Compound, System, Method, Remark, Result
MoOCl4(ads) → MoCl4(ads) + O(ads) on Mo(110) at a Si precoverage of 10.7 nm⁻², 1.12 nm² cell, rev-vdW-DF2, this method missed its lab check on clean surfaces' barriers, "saddle-point energy with respect to the gaseous reactant -2.03 eV; ΔΔE_TS (covered − clean, each vs. gas phase) 3.88 eV"
reaction RuCp2* → Ru(Cp)* + (Cp)* on Ru(0001) precovered with 10.1 O per nm², 1.59 nm² cell, RPBE//rev-vdW-DF2, DFT didn't follow the whole path, saddle-point energy with respect to the gaseous reactant 2.80 eV